crystal & space group & system & functional & result \\
\hline
HgCdTe$_{2}$ & P$\bar{4}$m2 & +1% uniaxial strain along [100] & PBEsol & energy relative to the unstrained cell 0.341 meV/atom; uniaxial stress, positive in tension 0.367 GPa \\
In₄TeSeS₂ & No. 156 & (0001) in-plane biaxial strain of +3%, no out-of-plane cell relaxation & MACE-MPA-0+D3(BJ) (machine-learned potential) & energy relative to the unstrained cell 12.96 meV/atom; mean in-plane stress, positive in tension 2.155 GPa \\
KScSTe & R3m & -0.75% uniaxial strain along [11-20] & MACE-MPA-0+D3(BJ) (machine-learned potential) & energy relative to the unstrained cell 0.287 meV/atom; uniaxial stress, positive in tension -0.463 GPa \\
VNaO$_{2}$ & C2/m & +2.4% biaxial strain in the (100) plane & PET-OMat-S (machine-learned potential) & energy relative to the unstrained cell 6.611 meV/atom; mean in-plane stress, positive in tension 4.021 GPa \\
GaIn$_{3}$Se$_{4}$ & I$\bar{4}$2m & +1.5% uniaxial strain along [001], other dimensions held & PBEsol & energy relative to the unstrained cell 1.348 meV/atom; uniaxial stress, positive in tension 1.173 GPa \\
GeSb2S4 & R3m & +1% uniaxial strain along [0001], other dimensions held & r²SCAN+rVV10 & energy relative to the unstrained cell 0.228 meV/atom; uniaxial stress, positive in tension 0.312 GPa \\
SiO$_{2}$ & Pna2$_{1}$ & +3.6% uniaxial strain along [001] & PBEsol & energy relative to the unstrained cell 3.171 meV/atom; uniaxial stress, positive in tension 2.115 GPa \\
SnSiO4 & P21 & +1.6% biaxial strain in the (100) plane, other dimensions held & PBE & energy relative to the unstrained cell 1.029 meV/atom; mean in-plane stress, positive in tension 0.827 GPa \\
In$_{9}$Ni$_{2}$K & P6/mmm & +2% biaxial strain in the (11-20) plane, other dimensions held & PET-OMat-S (machine-learned potential) & energy relative to the unstrained cell 4.974 meV/atom; mean in-plane stress, positive in tension 1.526 GPa \\
SrCeH6 & R-3m & +2.25% shear strain between [0001] and [1-100] & MACE-MPA-0 (machine-learned potential) & energy relative to the unstrained cell 0.751 meV/atom; shear stress 1.029 GPa \\
HfO2 & P42/nmc & +0.5% uniaxial strain along [001] & PET-OMat-S (machine-learned potential) & energy relative to the unstrained cell 0.242 meV/atom; uniaxial stress, positive in tension 1.319 GPa \\
SnTiBa$_{2}$O$_{6}$ & P4/mmm & -0.75% biaxial strain in the (001) plane & PBEsol & energy relative to the unstrained cell 1.785 meV/atom; mean in-plane stress, positive in tension -2.620 GPa \\
Si$_{4}$GeC$_{3}$ & P$\bar{4}$3m & +0.5% uniaxial strain along [111] & PBE & energy relative to the unstrained cell 0.225 meV/atom; uniaxial stress, positive in tension 1.477 GPa \\
GaBaGeH & P3m1 & +4.5% biaxial strain in the (11-20) plane & r2SCAN & energy relative to the unstrained cell 25.49 meV/atom; mean in-plane stress, positive in tension 4.010 GPa \\
SnGe6Si & Cm & -1.5% biaxial strain in the (001) plane & PET-OMAD-S (machine-learned potential) & energy relative to the unstrained cell 3.966 meV/atom; mean in-plane stress, positive in tension -1.811 GPa \\
GaEuO$_{3}$ & C2/m & -0.8% uniaxial strain along [100] & PET-OMat-S (machine-learned potential) & energy relative to the unstrained cell 0.311 meV/atom; uniaxial stress, positive in tension -0.872 GPa \\